First-principles data

Compound; Space group; Case; Theory; Atomic volume [Å3/atom]
AsP3; P-3m1, No. 164; -; rVV10; 22.3
CdHg2In3Sb3S3; Cm; -; r2SCAN; 30.8
TiSe3; P2_1/m, No. 11; -; HSE06+D3(BJ); 20.1
ordered AuBr1.5Cl0.5; Pm, No. 6; external pressure of 4 GPa; rVV10; 23.7
Hg2MgSeTe2; Imm2, No. 44; external pressure of 3 GPa; r2SCAN; 30.5
NiAgIn2; P-3m1, No. 164; -; BEEF-vdW; 21.5
Li2PbGeSe4; I-42m; -; PBEsol; 23.1
Mg2CdZn3Te6; P3m1; +1.6% biaxial strain in the (0001) plane; r2SCAN; 32.0
VIr2Zn; P4/mmm, No. 123; external pressure of 8 GPa; HSE06; 13.3
Cd3Zn3S4Se2; P3m1; -; PBEsol; 23.0
ordered Sr0.5Ca0.5PdO3; Amm2, No. 38; -; PBEsol; 11.6
Ti3AlC2; P63/mmc; -; HSE06; 12.5